* AlGaPt2La (space group P4/nmm, No. 129): DFT-r2SCAN La 5d orbital occupancy per atom 2.0, occupied La 5d band center relative to the Fermi level -2.77 eV, La 4f orbital occupancy per atom 0.2, occupied La 4f band center relative to the Fermi level -2.15 eV, Pt 5d orbital occupancy per atom 9.0, occupied Pt 5d band center relative to the Fermi level -3.69 eV
* Pt3Ti5 (space group P-4m2, No. 115): DFT-r2SCAN 11 component of the elastic stiffness tensor in Voigt notation 311 GPa, 12 component of the elastic stiffness tensor in Voigt notation 125 GPa, 13 component of the elastic stiffness tensor in Voigt notation 117 GPa, 33 component of the elastic stiffness tensor in Voigt notation 364 GPa, 44 component of the elastic stiffness tensor in Voigt notation 73.3 GPa, 66 component of the elastic stiffness tensor in Voigt notation 64.1 GPa
* AlCuGeS4 (space group I-4, No. 82): r2SCAN shifted to the HSE06 gap direct absorption edge (α = 1 μm⁻¹) 3.07 eV, computed onset energy in excess of the band gap E_g 0.13 eV, direct absorption edge (α = 10 μm⁻¹) 3.22 eV, coefficient of direct absorption for 589 nm light 0.00 per μm, ideal PCE at 0.5 μm absorber thickness (direct transitions only) 3.7 %
* NpPbF6 (space group Fm-3m, No. 225): r2SCAN+U E above hull 74 meV/atom, ρ_calc 4.69 g/cm³
* schuetteite (mercuric subsulfate) (space group P3121, No. 152): r2SCAN+rVV10 Hg 5d orbital occupancy per atom 9.8, normalized first moment of the occupied Hg 5d projected density of states about the VBM -4.95 eV, S 3p orbital occupancy per atom 1.2, normalized first moment of the occupied S 3p projected density of states about the VBM -6.41 eV, O 2p orbital occupancy per atom 5.0, normalized first moment of the occupied O 2p projected density of states about the VBM -3.17 eV
* Sr4As3 (space group I-43d, No. 220): r2SCAN+rVV10 strontium 4d density of states at the Fermi energy per eV per strontium atom 0.32, arsenic 4s density of states at the Fermi energy per eV per arsenic atom 0.007, arsenic 4p density of states at the Fermi energy per eV per arsenic atom 1.59
* Ni21Si2B6 (space group Fm-3m, No. 225): DFT-r2SCAN heat of formation -0.30 eV per atom
* K3YAs2O6 (space group P-3m1): DFT-r2SCAN main component V_zz of the EFG tensor at O 9.25 ×10²¹ V/m², η_Q(O) 0.10, absolute value of the nuclear quadrupole coupling constant of oxygen 5.73 MHz, highest O NQR frequency 1.71 MHz
* PdMn4Zr5 (space group P4/mmm, No. 123): DFT-r2SCAN main component V_zz of the EFG tensor at Pd -1.98 ×10²¹ V/m², η_Q(Pd) 0.00, absolute value of the nuclear quadrupole coupling constant of palladium 31.5 MHz, highest Pd NQR frequency 9.46 MHz
* CrBi3Se6 (space group P21/m, No. 11): r2SCAN+rVV10 Cr-site μ_spin magnitude (incl. SOC) 2.95 Bohr magnetons
* BaSiAs2 (space group I-42d, No. 122): r2SCAN+rVV10 average Bader charge of Ba 1.36 e, average Bader charge of Si 1.16 e, average Bader charge of As -1.26 e
* C10H14Br2Ru (space group P-1, No. 2): r2SCAN+rVV10 first-neighbor distance r(C–H) 1.08 angstrom, shortest C–C distance 1.41 angstrom, first-neighbor distance r(Ru–C) 2.16 angstrom, first-neighbor distance r(Ru–Br) 2.53 angstrom
* C6H7N5O4S (space group P-1, No. 2): DFT-HSE06 computed minimum direct band gap 4.43 eV, computed energy gap including spin-orbit interaction 4.43 eV
* VCo2Te6 (space group C2/m, No. 12): r2SCAN+rVV10 N(E_F) 0.37 per eV per atom
* LaMnFeC2 (space group I-4m2): DFT-r2SCAN magnetic moment 0.54 μ_B/atom
* ordered Ta7W0.5Mo0.5 (space group P4/mmm, No. 123): DFT-r2SCAN Ta 5d orbital occupancy per atom 4.0, occupied Ta 5d band center relative to the Fermi level -1.78 eV, W 5d orbital occupancy per atom 5.0, occupied W 5d band center relative to the Fermi level -1.97 eV, Mo 4d orbital occupancy per atom 5.3, occupied Mo 4d band center relative to the Fermi level -1.92 eV